DFT results

formula & case & functional & sum of Se atomic spin populations [electrons] & sum of Si atomic spin populations [electrons] \\
\hline
Si & silicon vacancy adjacent to a substitutional selenium dopant, q = +1, S = 1/2, approximate Cs symmetry & r²SCAN on HSE06 geometries & 0.01 & 0.99 \\